Task: estimate the r²SCAN result for HfTiMn2Cu8Ga4 (I4/mmm, no. 139).
Answer: energy of formation -0.20 eV/atom

Q: What does HSE06 give for a sheet of TaMoS3Te (P2/m) (1 layer) (remark: doubtful: it includes the strain energy of another functional's geometry)?
A: The energy of formation is -0.85 eV/atom.

Task: estimate the r²SCAN result for titanium dioxide (P63/mmc, no. 194).
Answer: energy of formation -3.22 eV/atom
Experimentally, TiO2 (phase not stated) has a formation enthalpy of -218 kcal/mol, or -3.151 eV/atom (291 K, crystalline).

Task: estimate the r2SCAN+D3(BJ)-ATM result for a two-dimensional (2D) nanosheet of NbWSnS6 (Cm, no. 8) (layer count 1).
Answer: energy of formation -0.70 eV/atom

Task: estimate the PBEsol result for yttrium orthoaluminate (Pmc21, no. 26).
Answer: energy of formation -3.35 eV/atom
Measurements on YAlO3 (perovskite, Pnma) find a formation enthalpy of -1813.4 kJ/mol (298 K).

Q: What does SCAN give for Ba2LiAg3Ge4 (P-4m2, no. 115) (remark: doubtful: it includes the strain energy of another functional's geometry)?
A: The energy of formation is -0.36 eV/atom.

Task: estimate the HSE06 result for BaPdGa (P213, no. 198) (remark: doubtful: it includes the strain energy of another functional's geometry).
Answer: energy of formation -0.74 eV/atom

Task: estimate the r²SCAN result for Ag2HgSnSe4 (Pmn21).
Answer: energy of formation -0.29 eV/atom

Task: estimate the MACE-MPA-0 (machine-learned potential) result for Cu3In (I4/mmm, no. 139).
Answer: energy of formation 0.02 eV/atom

Q: What does r²SCAN give for Ca2Pt2Pd2P3 (I-4m2) (remark: doubtful: it includes the strain energy of another functional's geometry)?
A: The energy of formation is -1.06 eV/atom.

Task: estimate the PBEsol result for Rh4CoNi5 (C2/m, no. 12).
Answer: energy of formation 0.05 eV/atom

Q: What does HSE06 give for La6GaSn2 (P-62m, no. 189) (remark: doubtful: it includes the strain energy of another functional's geometry)?
A: The energy of formation is -0.64 eV/atom.

Q: What does PET-OMAD-S (machine-learned potential) give for TiCu2 (Cmcm, no. 63)?
A: The energy of formation is -0.12 eV/atom.

Q: What does r2SCAN+SOC give for Pt7SnSb2 (I4/mmm, no. 139) (remark: doubtful: it includes the strain energy of another functional's geometry)?
A: The energy of formation is -0.29 eV/atom.

Q: What does r²SCAN give for Al4Zr2TiO12 (R-3, no. 148)?
A: The energy of formation is -3.37 eV/atom.

Q: What does LDA give for V4MoIr5 (P4/mmm, no. 123) (remark: doubtful: it includes the strain energy of another functional's geometry)?
A: The energy of formation is -0.47 eV/atom.

Task: estimate the PET-OMAD-S (machine-learned potential) result for PdAu2 (R-3m, no. 166).
Answer: energy of formation -0.05 eV/atom

Q: What does vdW-DF3-opt2 give for In3Ga2P4Sb (R3m) (remark: doubtful: it includes the strain energy of another functional's geometry)?
A: The energy of formation is -0.16 eV/atom.

Task: estimate the PBEsol result for sodium hexafluorotitanate (P-31m, no. 162).
Answer: energy of formation -3.20 eV/atom

Task: estimate the PET-MAD-S 1.6 (machine-learned potential) result for Ga5Ge (Cmmm).
Answer: energy of formation 0.21 eV/atom

Task: estimate the r2SCAN+rVV10 result for CaNi3PdGa6 (Amm2, no. 38) (remark: doubtful: it includes the strain energy of another functional's geometry).
Answer: energy of formation -0.47 eV/atom

Q: What does vdW-DF3-opt1 give for RuRhTe4 (P21/c, no. 14) (remark: doubtful: it includes the strain energy of another functional's geometry)?
A: The energy of formation is -0.33 eV/atom.

Q: What does MACE-MPA-0 (machine-learned potential) give for Cs2K3NaI6 (Cm, no. 8)?
A: The energy of formation is -1.59 eV/atom.

Task: estimate the HSE06 result for Pt2InS3 (P-3m1, no. 164) (remark: doubtful: it includes the strain energy of another functional's geometry).
Answer: energy of formation -0.52 eV/atom